Calculated properties

DFT-PBEsol gives MnAl2B6 (space group C2/m) a mean distance from the Mn site to its 12 nearest neighbours of 2.335 Å.